First-principles data

A surface Ir atom (bonded to 9 Ir, and to O of the adsorbate; 0.1 Å above the adsorbate-free surface's top heavy atom) beside intact adsorbed SiMe3(OH) on Ir(111) (clean surface) (at a coverage of 0.98/nm²) was studied in r2SCAN ΔSCF on r2SCAN+rVV10 geometries (remark: its lab check passed, but had no case like this), where its core-level Ir 4f7/2 binding energy (from the Fermi level, calibrated to one measured line) equals 60.65 eV, its core-level Ir 4f7/2 binding-energy shift (relative to the substrate's own line) equals -0.16 eV, its initial-state part of the Ir 4f7/2 shift (relative to the substrate's own line) equals -0.18 eV and its final-state (screening) part of the Ir 4f7/2 shift (relative to the substrate's own line) equals 0.02 eV.